Calculated properties

Formula & Space group & Method & Rigidity modulus [GPa] & E [GPa] & Lateral contraction ratio ν & Density [g/cm3] & Modulus of hydrostatic compression [GPa] & Universal anisotropy index A^U & expt. \\
\hline
MoV2Hf & Immm & DFT (r2SCAN) & 61.8 & 160 & 0.29 & 9.51 & 127 & 0.18 & - \\
Ag2MgGeO4 & I-4 & DFT (r2SCAN) & 12.3 & 35.4 & 0.44 & 5.70 & 102 & 2.1 & - \\
Mn2K3Cl7 & I4/mmm & r2SCAN+U+rVV10 & 13.4 & 35.0 & 0.30 & 2.50 & 29.4 & 0.58 & density = 2.45 g/cm³ (Mn2K3Cl7 type, tetragonal, pycnometry) \\
Sn2PtSrGe & I4mm & DFT (r2SCAN) & 32.3 & 84.6 & 0.31 & 8.14 & 74.8 & 0.06 & - \\
HfLaF7 & P2_1 & DFT (r2SCAN) & 23.2 & 59.0 & 0.27 & 4.81 & 40.4 & 4.0 & - \\
RuV2C & R-3m & DFT (r2SCAN) & 126 & 328 & 0.30 & 7.90 & 273 & 1.4 & - \\
AlGeSe3 & P-31m & r2SCAN+rVV10 & 19.3 & 49.0 & 0.27 & 4.76 & 26.4 & 9.9 & - \\
In2Pt2La & I4/mmm & DFT (r2SCAN) & 17.5 & 50.0 & 0.42 & 11.1 & 109 & 0.50 & - \\
Cu3Ta4 & P6/mmm & DFT (r2SCAN) & 95.0 & 246 & 0.30 & 14.3 & 201 & 0.23 & - \\
AlZn2Y & Cmcm & DFT (r2SCAN) & 58.5 & 142 & 0.21 & 5.53 & 82.9 & 0.23 & - \\
La2Ni3PtGe4 & P-4m2 & DFT (r2SCAN) & 54.9 & 144 & 0.31 & 8.87 & 125 & 0.90 & - \\
Mo7Nb9 & Pm-3m & DFT (r2SCAN) & 69.6 & 189 & 0.36 & 9.30 & 218 & 0.86 & - \\
SrAl2Cl8 & P2/c & r2SCAN+rVV10 & 6.2 & 16.3 & 0.32 & 2.36 & 13.1 & 2.8 & - \\
Rb2C2O4 & P21/c & DFT (r2SCAN) & 11.3 & 29.6 & 0.31 & 3.21 & 25.9 & 0.34 & - \\
InAuSe2 & P-42_1m & r2SCAN+rVV10 & 10.7 & 28.9 & 0.34 & 7.27 & 29.8 & 6.7 & - \\
GaIr2LaSi & P4/nmm & DFT (r2SCAN) & 50.7 & 138 & 0.36 & 11.4 & 163 & 0.80 & - \\